When bis(tert-butylimido)bis(dimethylamido)molybdenum adsorbed on a full inhibitor layer of acetylacetone (enol) (bound by Hacac → C5H7O2* + ½ H2; 3.4 per nm²), less one molecule per cell, on clean TiN(100) (at a gas pressure of 10 Pa, in a 1.78 nm² simulation cell) is calculated with transition-state theory on r2SCAN+rVV10 (remark: not checked against measurements; with estimated vibrations), the log10 of the equilibrium fractional coverage by the intact molecule, ignoring reactions (250 °C) is -8.6.
We ran r2SCAN+rVV10 on Re_Ti in free-standing monolayer TiS3 (remark: depends on the cell's size; the carrier is lower when delocalised; such values missed their lab check) and found that its transition level above valence band (0/-1) is 1.28 eV, its transition level below conduction band (0/-1) is -0.76 eV and its transition level relative to the vacuum level (0/-1) is -4.31 eV.